{"compound": "Bi2NiO6", "space_group": "P42/mnm", "method": "r²SCAN+U", "wavenumber of the lowest optical phonon at the Γ point [cm⁻¹]": 64, "highest Γ-point phonon frequency without LO–TO splitting [cm⁻¹]": 666}
{"compound": "SrFeSbO5", "space_group": "C2/c", "method": "DFT (r2SCAN)", "wavenumber of the lowest optical phonon at the Γ point [cm⁻¹]": 59}
{"compound": "Fe11O12", "space_group": "P-1", "method": "r²SCAN+U", "wavenumber of the lowest optical phonon at the Γ point [cm⁻¹]": 116}
{"compound": "Tl2ZnSnS4", "space_group": "I-42m", "method": "r²SCAN+rVV10", "wavenumber of the lowest optical phonon at the Γ point [cm⁻¹]": 16, "highest zone-centre vibrational frequency including the LO shift [cm⁻¹]": 378}
{"compound": "Cd3O(OH)4", "space_group": "P-3m1", "method": "r²SCAN+D4", "wavenumber of the lowest optical phonon at the Γ point [cm⁻¹]": 28, "highest zone-centre vibrational frequency including the LO shift [cm⁻¹]": 3814, "cross-plane static permittivity ε_s": 5.36}
{"compound": "SrLaMgRuO6", "space_group": "Pc", "method": "DFT (r2SCAN)", "wavenumber of the lowest optical phonon at the Γ point [cm⁻¹]": 80}
{"compound": "MgMo2O4", "space_group": "Fd-3m", "method": "r²SCAN+U", "wavenumber of the lowest optical phonon at the Γ point [cm⁻¹]": 128}
{"compound": "SrZrSi2O7", "space_group": "P21/c", "method": "r²SCAN+rVV10", "wavenumber of the lowest optical phonon at the Γ point [cm⁻¹]": 71, "highest zone-centre vibrational frequency including the LO shift [cm⁻¹]": 1125}
{"compound": "Ca2CuO3", "space_group": "Immm", "method": "r²SCAN+U", "wavenumber of the lowest optical phonon at the Γ point [cm⁻¹]": 164}
{"compound": "ZnIn2Se4", "space_group": "I-4", "method": "r²SCAN+rVV10", "wavenumber of the lowest optical phonon at the Γ point [cm⁻¹]": 67, "maximum phonon frequency ω_max [cm⁻¹]": 239.3}
{"compound": "Cu2ZnSiSe2S2", "space_group": "C2", "method": "r²SCAN+rVV10", "wavenumber of the lowest optical phonon at the Γ point [cm⁻¹]": 63, "highest zone-centre vibrational frequency including the LO shift [cm⁻¹]": 491, "largest principal static dielectric constant": 9.82}
{"compound": "CuAlTe2", "space_group": "I-42d", "method": "r²SCAN+rVV10", "wavenumber of the lowest optical phonon at the Γ point [cm⁻¹]": 60, "highest zone-centre vibrational frequency including the LO shift [cm⁻¹]": 334, "largest principal static dielectric constant": 10.3}
{"compound": "Ti2V4O9", "space_group": "P-3c1", "method": "r²SCAN+U", "wavenumber of the lowest optical phonon at the Γ point [cm⁻¹]": 103}
{"compound": "InSbTe3", "space_group": "R3m", "method": "r²SCAN+rVV10", "wavenumber of the lowest optical phonon at the Γ point [cm⁻¹]": 10, "highest zone-centre vibrational frequency including the LO shift [cm⁻¹]": 205}
{"compound": "YInTe3", "space_group": "R3m", "method": "r²SCAN+rVV10", "wavenumber of the lowest optical phonon at the Γ point [cm⁻¹]": -3, "highest zone-centre vibrational frequency including the LO shift [cm⁻¹]": 198}
{"compound": "Ba3Mo2O7", "space_group": "I4/mmm", "method": "r²SCAN+U", "wavenumber of the lowest optical phonon at the Γ point [cm⁻¹]": 72}
{"compound": "Y2MnFeO6", "space_group": "P21/c", "method": "r²SCAN+U", "wavenumber of the lowest optical phonon at the Γ point [cm⁻¹]": 102}
{"compound": "Mg2CdZn2Te5", "space_group": "I-4m2", "method": "r²SCAN+rVV10", "wavenumber of the lowest optical phonon at the Γ point [cm⁻¹]": 33, "highest zone-centre vibrational frequency including the LO shift [cm⁻¹]": 302, "1/ε_∞ − 1/ε_0": 0.0445}
{"compound": "Cd(OH)Cl", "space_group": "P-3m1", "method": "r²SCAN+D4", "wavenumber of the lowest optical phonon at the Γ point [cm⁻¹]": 34, "highest zone-centre vibrational frequency including the LO shift [cm⁻¹]": 3765, "cross-plane static permittivity ε_s": 4.15}
{"compound": "CuV2O6", "space_group": "P-1", "method": "r²SCAN+U", "wavenumber of the lowest optical phonon at the Γ point [cm⁻¹]": 106}
{"compound": "MnGaGeO5", "space_group": "Pnnm", "method": "r²SCAN+U", "wavenumber of the lowest optical phonon at the Γ point [cm⁻¹]": 81}
{"compound": "Ta3WTe2S6", "space_group": "Imm2", "method": "rev-vdW-DF2", "wavenumber of the lowest optical phonon at the Γ point [cm⁻¹]": -74, "highest Γ-point phonon frequency without LO–TO splitting [cm⁻¹]": 385}
{"compound": "BiSiTe3", "space_group": "P-31m", "method": "r²SCAN+rVV10", "wavenumber of the lowest optical phonon at the Γ point [cm⁻¹]": 26, "highest zone-centre vibrational frequency including the LO shift [cm⁻¹]": 496, "cross-plane static permittivity ε_s": 10.08}
{"compound": "Ni2Mn3O8", "space_group": "Pmn21", "method": "r²SCAN+U", "wavenumber of the lowest optical phonon at the Γ point [cm⁻¹]": 64}
{"compound": "wurtzite ZnTe", "space_group": "P63mc", "method": "r²SCAN+rVV10", "wavenumber of the lowest optical phonon at the Γ point [cm⁻¹]": 41, "highest zone-centre vibrational frequency including the LO shift [cm⁻¹]": 209, "1/ε_∞ − 1/ε_0": 0.0307}
{"compound": "BaMg2S3", "space_group": "Cmcm", "method": "r²SCAN+rVV10", "wavenumber of the lowest optical phonon at the Γ point [cm⁻¹]": 63, "highest zone-centre vibrational frequency including the LO shift [cm⁻¹]": 444}
{"compound": "CaTiF5", "space_group": "C2/c", "method": "r²SCAN+U", "wavenumber of the lowest optical phonon at the Γ point [cm⁻¹]": 45}
{"compound": "MgZr5N6", "space_group": "P-3m1", "method": "r²SCAN+rVV10", "wavenumber of the lowest optical phonon at the Γ point [cm⁻¹]": 83, "highest Γ-point phonon frequency without LO–TO splitting [cm⁻¹]": 636}
{"compound": "hexagonal GaTe", "method": "r²SCAN+D4", "wavenumber of the lowest optical phonon at the Γ point [cm⁻¹]": 16, "highest zone-centre vibrational frequency including the LO shift [cm⁻¹]": 288, "largest principal static dielectric constant": 11.46}
{"compound": "CdNiP2O7", "space_group": "C2", "method": "r²SCAN+U", "wavenumber of the lowest optical phonon at the Γ point [cm⁻¹]": 66}
{"compound": "Hf5Ga2C3", "space_group": "R-3m", "method": "DFT (r2SCAN)", "wavenumber of the lowest optical phonon at the Γ point [cm⁻¹]": 49, "highest Γ-point phonon frequency without LO–TO splitting [cm⁻¹]": 623}
{"compound": "BaNi2(AsO4)2", "space_group": "R-3", "method": "r²SCAN+U", "wavenumber of the lowest optical phonon at the Γ point [cm⁻¹]": 77}